Computed values

Within hybrid DFT (HSE06), the gold-selenium pair (Au_{Si}–Se_{Si}) in silicon (charge 0, spin 1/2, about Cs symmetry, nucleus: Si with 3 Si at 2.32 to 2.36 Å and 1 Au at 2.37 Å, 2.37 Å from the atom with the most spin, mean of 2 alike) (remark: sensitive to the k-mesh; the isotropic part lacks core polarization) is found to have an isotropic hyperfine interaction with the ²⁹Si nucleus of -112 MHz and an axial component b of the ²⁹Si hyperfine tensor (A∥ = a + 2b) of -22.1 MHz.
Within DD-PBE0 on HSE06 geometries, Mg on Si's site next to Sc on Si's site in 4H-SiC (P63mc) (4H polytype, charge +1, spin 2, on the hexagonal site of Si and the quasi-cubic site of Si, about Cs symmetry, nucleus: Si with 4 C at 1.86 to 1.89 Å, 5.98 Å from the atom with the most spin, mean of 2 alike) (remark: the ground state is unsure; the isotropic part lacks core polarization) is found to have an isotropic hyperfine interaction with the ²⁹Si nucleus of 7.05 MHz and an axial component b of the ²⁹Si hyperfine tensor (A∥ = a + 2b) of -0.49 MHz.